formula  symmetry  system  functional  remark  result
Mo-site S substitution at the coincidence interface joining tetragonal MoSi2(110) to TiN(001)  -  A = 1.06 nm² per solute, coincidence lattice of 6:12 surface meshes, azimuthal rotation 1.7°, TiN strained by 2.7% and -3.8%  GGA-PBEsol  not checked against measurements; an idealized interface, with no sites tried inside the TiN; the solute relaxes over 1 Å off that site  segregation energy from a substitutional site in bulk MoSi2 (negative if bound) (most stable site) -3.66 eV
tetragonal SrTiO3  -  Ir replacing Ti (Ir_Ti), charge state 0, total spin 1/2, approximate point group C1  r2SCAN on HSE06 geometries  some of the distortion may be the host's own  net spin on all the Ir atoms 0.59 electrons; net spin on all the O atoms 0.40 electrons; net spin on all the Sr atoms 0.00 electrons; net spin on all the Ti atoms 0.00 electrons
clean β-Si3N4(0001) surface  -  intact adsorbed W(CO)6, surface coverage 0.67 nm⁻²  r2SCAN on r2SCAN+rVV10 geometries  the surface is metastable, as it has a lower form  shift of the vacuum level by the adsorbate (relative to the adsorbate-free surface) 1.14 eV
product complex for the gas-phase ligand-exchange reaction WH(O)2Cl + AlH3 → WH2(O)2 + AlH2Cl  -  S = 0  ωB97M-V//ωB97X-D3(BJ)  not checked against measurements  enthalpy at 298 K relative to the separated reactants -167.9 kJ/mol
the aqueous cleavage of the B-O bond of B(OH)2-OSi(OH)3 (a cluster model of borosilicate glass) by H3PO4  -  1 further explicit water, etchant at 1 mol/L, associative path  ωB97M-V/C-PCM//B3LYP-D4  this method missed its lab check  Gibbs energy barrier at 25 °C (largest rise from the reactants or any minimum reached first) 53.8 kJ/mol; log10 of the Eyring rate per bond in s⁻¹ (25 °C, 1 mol/L of etchant) 3.4
Al vacancy near the pseudomorphic Al0.5Ga0.5N/GaN(0001) interface  -  distance 1.6 Å into the Al0.5Ga0.5N from interface 1, Ga-face GaN(0001) against Al0.5Ga0.5N, site coordinated by 4 N  r²SCAN  one site in one model; one charge is only metastable; the defect moves or rebonds away from this site; a broken-symmetry spin state; the same calculation in HSE06 missed its lab check  transition level above valence band of GaN (+2/+1) -0.08 eV
MgO  Fm-3m  B on Mg's site next to Ti on Mg's site, charge 0, spin 3/2, about C1 symmetry  PBEsol on HSE06 geometries  a state with opposed spins is lower; the ground state is unsure  net spin on all the B atoms 0.56 electrons; net spin on all the Mg atoms 0.25 electrons; net spin on all the O atoms 0.62 electrons; net spin on all the Ti atoms 1.57 electrons
2H-AlN  -  Ru replacing Al (Ru_Al), charge +2, spin 1/2, about Cs symmetry, nucleus: Al with 4 N at 1.86 to 1.96 Å, 3.18 Å from the atom with the most spin, mean of 2 alike  HSE06  the isotropic part lacks core polarization  isotropic ²⁷Al hyperfine coupling a 14.5 MHz; axial ²⁷Al hyperfine coupling b (A∥ = a + 2b) 2.24 MHz
otherwise clean GaSb(110) surface  -  reaction PH2* + H* → PH* + H2(g) (elimination from an adsorbed fragment; the group's H leaves with the other site's H) at two bonded surface atoms (Ga-PH2 and Sb-H), lateral cell area of 1.58 nm²  HSE06-D3(BJ)//r2SCAN+rVV10  not checked against measurements  reaction energy (to the separated products) 0.58 eV; reaction energy (to the adsorbed products, before desorption) 0.47 eV; desorption energy of the gaseous product 0.11 eV
reaction 5 Ti(CH3)2Cp2(g) + 13 SiCl4(g) + 36 H2(g) → Ti5Si3(s) + 10 cyclo[CH(SiH3)CHCHCHCH](g) + 5 C2H4(g) + 52 HCl(g)  -  -  RPBE//rev-vdW-DF2  this method missed its lab check, putting depositions too far uphill  electronic reaction energy 41.94 eV; reaction free energy with each gas at 1 bar (200 °C) 28.53 eV; reaction free energy with each gas at 1 bar (300 °C) 25.83 eV; reaction free energy with each gas at 1 bar (400 °C) 23.18 eV
O vacancy with Mg in place of Hf beside it near the interface of amorphous HfO2 on amorphous SiO2  -  0.3 Å from interface 1 on the amorphous HfO2 side  HSE06  one site in one model  net spin moment (charge state -2) 0.00 μB
non-crystalline In-Ga oxide of metal composition In:Ga = 1:1  -  Ga atom (bonded to 4 O; 3.58 Å from the defect) at interstitial H (charge +1; as a hydroxyl; nearest metals Ga at 2.5 Å, In at 2.6 Å, Ga at 2.6 Å, Ga at 2.7 Å and In at 2.8 Å)  r²SCAN  not checked against measurements; a learned potential made the glass; includes a lasting rearrangement of the glass; without the cell's charged background, about 0.2 eV higher per unit of positive charge; with the core hole its sign may differ  initial-state Ga 1s binding-energy shift (relative to its element's mean in the defect-free film) -0.19 eV; initial-state Ga 1s binding-energy shift (relative to the same atom without the defect) 0.03 eV
aqueous cleavage of the Ge-O bond of Ge(GeH3)3-OGeH3 (a cluster model of germanium's native oxide) by HF with H3O⁺  -  microsolvated by 3 additional H2O, c(preassociated etchant) = 1 mol/L, associative path  LC-ωPBE-D3(BJ)/SMD//B3LYP-D4  this method missed its lab check; a structure keeps a stray imaginary mode  Gibbs energy of the reactant complex relative to the separated reactants (25 °C) -0.4 kJ/mol
amorphous InGaZnO4 slab bearing 6.9 OH per square nanometer of surface  -  band of the Zn-C stretch of CH2 bonded to C and Zn (mixed with the Ga-O stretch of O bonded to Ga, In and Zn; one mode per cell) at the reacting site after the step O-H* + ZnEt2 → O-ZnEt* + C2H6, A_cell = 1.2 nm²  GGA-PBEsol  such values missed their lab check in r2SCAN+rVV10; one small patch, and a learned potential made the glass; the product may have lower forms  harmonic wavenumber 531 cm-1
bare InP(110)  -  etch step *PH2 + *PH → *P + PH3(g) (PH3 forming from PH2 and a neighbouring PH; once the site has reacted with 3 HBr), 1.47 nm² cell  RPBE//r2SCAN+rVV10  not checked against measurements; the initial surface may have a lower form; the reference surface relaxed to a lower form  reaction energy (to the adsorbed products, before desorption) 0.63 eV
clean Ru(0001)  -  band of the skeletal bend at CH bonded to two C and Ru (mixed with the bend of CH bonded to two C and Ru; skeletal bend at Ru bonded to two C and 9 Ru; the 2nd highest in wavenumber of 3 such; one mode per cell) at the reacting site after the step RuCp2 → Ru(C5H5)* + C5H5*, A_cell = 1.0 nm²  GGA-PBEsol  such values missed their lab check in r2SCAN+rVV10; the product may have lower forms  harmonic wavenumber 734 cm-1